Computed values

| Crystal | Case | Functional | Remark | Result |
|---|---|---|---|---|
| an adlayer of PF3 on Si-terminated Mo5Si3(110) | 1.01 nm² cell | harmonic free energies on r²SCAN+rVV10//rev-vdW-DF2 | not checked against measurements; rough, and ignores reactions | θeq at 200 °C and 10 Pa PF₃ 3.0 per nm²; θeq at 300 °C and 10 Pa PF₃ 0.0 per nm²; θeq at 400 °C and 10 Pa PF₃ 0.0 per nm² |
| layer of adsorbed NH₃ on aluminum-terminated RuAl (100) | in-plane cell area 1.07 nm² | harmonic free energies on rev-vdW-DF2 | not checked against measurements; rough, and ignores reactions | θeq at 200 °C and 10 Pa NH₃ 0.0 per nm²; θeq at 300 °C and 10 Pa NH₃ 0.0 per nm²; θeq at 400 °C and 10 Pa NH₃ 0.0 per nm² |
| NH₃ on TiN(100) with mixed N/Ti termination | in-plane cell area 1.07 nm² | harmonic free energies on RPBE//rev-vdW-DF2 | not checked against measurements; rough, and ignores reactions | θeq at 200 °C and 10 Pa NH₃ 0.0 per nm²; θeq at 300 °C and 10 Pa NH₃ 0.0 per nm²; θeq at 400 °C and 10 Pa NH₃ 0.0 per nm² |
| adsorbed layer of Cl atoms on Hf/N-terminated HfN(100) | in-plane cell area 1.03 nm² | harmonic free energies on r²SCAN+rVV10//rev-vdW-DF2 | not checked against measurements; rough, and ignores reactions | θeq at 200 °C and 10 Pa Cl₂ 9.7 per nm²; θeq at 300 °C and 10 Pa Cl₂ 9.7 per nm²; θeq at 400 °C and 10 Pa Cl₂ 9.7 per nm² |